Computed values

crystal, symmetry, functional, elastic stiffness C44 [GPa], elastic stiffness C55 [GPa], elastic stiffness C66 [GPa]
ordered ScSb0.75As0.25, "Cmmm, #65", r2SCAN, 33.0, 70.0, 32.6